Calculated properties

* gaseous GeMe2(CF3), name: dimethyl(trifluoromethyl)germanium: G0W0@ωB97X-D3(BJ)//ωB97X-D3(BJ) (remark: not checked against measurements) ionization energy of occupied level 25, counted from the highest, degenerate levels grouped 37.6 eV, ionization energy of occupied level 26, counted from the highest, degenerate levels grouped 40.0 eV
* gaseous Cu(acac)(SMe2), name: (acetylacetonato)(dimethyl sulfide)copper: G0W0@ωB97X-D3(BJ)//ωB97X-D3(BJ) (remark: not checked against measurements) ionization energy of occupied level 25, counted from the highest, degenerate levels grouped 21.9 eV, ionization energy of occupied level 26, counted from the highest, degenerate levels grouped 23.3 eV, ionization energy of occupied level 27, counted from the highest, degenerate levels grouped 23.5 eV, ionization energy of occupied level 28, counted from the highest, degenerate levels grouped 23.9 eV, ionization energy of occupied level 29, counted from the highest, degenerate levels grouped 25.8 eV, ionization energy of occupied level 30, counted from the highest, degenerate levels grouped 30.6 eV